Calculated properties

* bare α-Al2O3(1-102), surface Al atom (bonded to 5 O, and to O of the adsorbate; 0.2 Å below the adsorbate-free surface's top heavy atom; one of 2 alike) beside reacted acetic acid (split into C2H3O2 (on Al) and H (on O)), coverage 0.82 per nm²: PBEsol ΔSCF on r2SCAN+rVV10 geometries (remark: its calibration, in a metal, may not carry over; other products may be lower) Al 2p3/2 binding energy (referenced to the vacuum level of the adsorbate-free surface, calibrated to one measured line) 79.11 eV
* Ni(CO)4 on the Ni/Si-terminated (111) surface of NiSi at an initial Cl coverage of 5.2 atoms nm⁻², in-plane cell area 1.16 nm²: RPBE//rev-vdW-DF2 (remark: the same calculation in rev-vdW-DF2 missed its lab check on clean surfaces; an adsorbed state may be short-lived) adsorption energy E_ads (negative = bound) 0.23 eV
* rhodium (100) surface with adsorbed CO, in-plane cell area 1.16 nm²: rev-vdW-DF2 work function Φ at 6.9 nm⁻² 6.79 eV, mean Bader charge per adsorbate at 6.9 per nm² -0.19 e, work function Φ at 8.6 nm⁻² 6.97 eV, mean Bader charge per adsorbate at 8.6 per nm² -0.19 e, work function Φ at 10.3 nm⁻² 7.12 eV, mean Bader charge per adsorbate at 10.3 per nm² -0.17 e
* alpha-quartz silicon dioxide [P3221, trigonal], zirconium–copper complex (Zr_Si–Cu_i), charge +2, spin 1/2, about C1 symmetry, nucleus: Cu with 4 O at 1.88 to 2.28 Å, part of the defect and with the most spin: DD-PBE0 on HSE06 geometries atomic spin population (Voronoi partitioning) 0.848 electrons
* amorphous InGaZnO4, O atom (bonded to 1 In, 1 Ga and 1 Zn; 3.28 Å from the defect) at interstitial H (charge -1; as a hydroxyl; nearest metals Ga at 2.6 Å, Ga at 2.7 Å, In at 2.9 Å, Ga at 3.0 Å and Ga at 3.4 Å): LAK on r2SCAN geometries (remark: such values missed their lab check; a learned potential made the glass; metals trap two of the electrons, and in HSE06 such forms are almost never as stable as charge +1; includes a lasting rearrangement of the glass) C_Q(¹⁷O) 5.08 MHz
* I adsorbed on clean Ge(100)-p(2×2) with tilted dimers, 9.4 atoms/nm², surface area of 1.28 nm² per cell: r2SCAN+rVV10 (remark: a rebuilt layer, which a real surface needn't reach; from a provisional projection) initial (pre-modification) average ICOHP of the surviving Ge–Ge back bonds of a lifted surface Ge that gains 2 I from the added atoms -4.65 eV, modified-surface mean ICOHP for the intact backbonds to Ge at a lifted surface Ge atom that binds 2 of the introduced I atoms -4.05 eV
* niobium subnitride [P-31m, trigonal], vacancy-mediated migration of beryllium, substitutional on the Nb site, paired with V_Nb: RPBE on r2SCAN geometries (remark: not checked against measurements) E_b(solute–vacancy), with E_b > 0 for attraction 0.26 eV
* a-GeS2, reaction Ge-S + NH3 → Ge-NH2 + H-S of one molecule with one Ge-S bond, representative scissile bond of 2.23 Å, attacked Ge center 4-fold coordinated by S, departing S 2-fold by Ge with a bond angle of 109°: PBE0-D3(BJ) on r2SCAN+rVV10 geometries (remark: a learned potential made the glass; a higher saddle may lie on the way) calculated supercell bandgap at the Γ point in the transition state 2.79 eV